Computed values

compound & case & theory & remark & result \\
\hline
non-polar orthorhombic (Pbcn) HfO2 with Zr on 25% of the cation sites, with the dopants filling adjacent cation planes in turn, normal to the polar phase's b axis & stress-free, Hf24Zr8O64 cell & DFT-PBEsol & not checked against measurements & ΔE vs. Pca2_1 74.1 meV per formula unit \\
amorphous oxide of In and Ga in the atomic ratio 3:1 & In atom (bonded to 5 O and 1 H; to 6 O without the defect; 2.03 Å from the defect) at an O vacancy holding one H (charge +1; as H on metal; the missing O was bonded to 3 In and 1 Ga; nearest metals Ga at 1.7 Å, In at 2.2 Å, In at 2.5 Å, Ga at 3.3 Å and In at 3.4 Å) & HSE06 on r2SCAN geometries & such values missed their lab check, which had only other elements; a learned potential made the glass & ¹¹⁵In quadrupolar coupling constant C_Q 159 MHz \\
first transition state in the aqueous oxidation of the Si-Si bond of Si(OH)F-Si on an edge of a ten-atom cage cut from silicon and capped with H, as on a (100) face (a cluster model of silicon) by H2O2 & 3 further explicit waters, etchant at 1 mol/L, multistep oxidation; at this point: Si-O forms and H transfer & B3LYP-D4/C-PCM & - & length of the Si–Si bond to the leaving group 2.363 Å; magnitude of the unstable-mode frequency 489 cm^-1; length of the forming Si–O bond 1.999 Å; angle between the forming bond and the leaving-group bond 86 deg \\
the gas-phase reaction TaH3Cp2 → TaH3Cp + Cp & - & a collision-limit estimate on r2SCAN-D4//PBE0-D3(BJ) with Lindemann falloff & not checked against measurements & upper-limit log10 k (k in s⁻¹) at 300 °C with 100 Pa of N2 as bath gas -18.6 \\
coherently strained Cu on Ag(100) & - & DFT-PBEsol & the same calculation in r2SCAN+rVV10 missed its lab check on wetting & ΔE_f (ML 1) per atom vs. unstrained bulk metal, negative for wetting 0.53 eV; energy per atom to add ML 2, referenced to strain-free bulk metal 0.04 eV; energy per atom to add ML 3, referenced to strain-free bulk metal 0.07 eV; γ(1 ML/substrate) − γ(bare substrate), with μ_metal = E_bulk 1.03 J m-2; first-layer binding energy per atom with respect to isolated gas-phase atoms (positive if bound) 3.55 eV; subsurface burial energy of the first monolayer, per atom (negative if burial is favored) -0.33 eV \\
clean Mo(110) & C atom (in CH3O; bonded to 3 H and O) of reacted Si(nPr)(OMe)3 (split into C5H13O2Si (on Mo) and CH3O (on Mo)), coverage 0.65 per nm² & RPBE ΔSCF on r2SCAN+rVV10 geometries & its lab check passed, but had no case like this; other products may be lower & C 1s binding energy (referenced to the Fermi level, calibrated to one measured line) 286.10 eV \\
gas-phase reaction Fe(C2H4)(CO)4 → Fe(CO)4 + C2H4 & - & a collision-limit estimate on ωB97M(2)//PBE0-D3(BJ) & not checked against measurements; far from the other functionals; a ground state's spin is unsure & log₁₀ of the upper-bound high-pressure-limit rate coefficient in s⁻¹ at 200 °C -4.4; log₁₀ of the upper-bound high-pressure-limit rate coefficient in s⁻¹ at 300 °C -0.2; log₁₀ of the upper-bound high-pressure-limit rate coefficient in s⁻¹ at 400 °C 2.7 \\
splitting of CH3N(C)CH2* into co-products CH3NC* and CH2* on the (111) face of copper & - & optB88-vdW//rev-vdW-DF2 & the same calculation in rev-vdW-DF2 missed its lab check; a stray imaginary mode, so a lower structure may lie near & activation energy from the adsorbed reactant 1.13 eV \\
beryllium–iodine neutral-atom pair in isolation & lowest electronic state found, relative to the separate atoms & scalar-relativistic Hartree-Fock & not checked against measurements & interatomic potential at 0.45 Å 655.3 eV; interatomic potential at 0.5 Å 499.2 eV; interatomic potential at 0.6 Å 296.6 eV; interatomic potential at 0.7 Å 181.6 eV; interatomic potential at 0.8 Å 116.1 eV; interatomic potential at 0.9 Å 77.24 eV \\
a-SiO2 (4.1 OH/nm²) & C atom (in a molecule with no bond to the surface; bonded to 2 H, O and C) of intact adsorbed BuOH, coverage 0.69 per nm² & r2SCAN+rVV10 & one small patch, and a learned potential made the glass; the surface is metastable, as it has a lower form & carbon–hydrogen bond length 1.10 Å; carbon–oxygen bond length 1.44 Å; C-C bond distance 1.51 Å; height along the surface normal, measured from the adsorbate-free slab's topmost heavy atom 0.4 Å \\
InGaZnO4 (amorphous) & In atom (bonded to 5 O and 1 H; to 6 O without the defect; 2.16 Å from the defect) at an O vacancy holding two H (charge +2; as one H on metal and a hydroxyl; the missing O was bonded to 3 In and 1 Zn; nearest metals Zn at 1.7 Å, In at 2.2 Å, In at 2.3 Å, In at 2.5 Å and Zn at 3.0 Å) & DFT-r2SCAN & not checked against measurements; a learned potential made the glass; without the cell's charged background, about 0.2 eV higher per unit of positive charge; with the core hole its sign may differ & initial-state In 1s binding energy relative to the average for indium in the defect-free film 0.38 eV; initial-state chemical shift of the In 1s XPS binding energy from the same atom's defect-free value 0.42 eV \\
Si(001)-2x1 with a chemisorbed H layer & band of the Ge-H stretch of GeH bonded to Ge and two Si (2 modes per cell) at the reacting site after the step H* + H* → H2(g) (with one atom from each of two neighbouring top atoms that aren't dimerised (GeH-H and GeH-H); each site atom also has an outer H), 2.4 nm² cell & rev-vdW-DF2 & not checked against measurements; the product may have lower forms & I_IR per cell (E ⊥ surface) 50 km/mol \\